- α-quartz SiO2(10-10) with 7.6 vicinal silanols per nm², etch step (*O)2Si(OH)2 + H2O(g) → (*O)Si(OH)3 + *OH (H2O breaking the Si-O back bond, with a neighbouring group of the surface as the proton's relay; once the site has reacted with 1 H2O), 1.31 nm² cell: r2SCAN+rVV10 (remark: charges from the smooth valence density) net Bader charge on the Si atom involved in the reaction at the transition state 3.24 e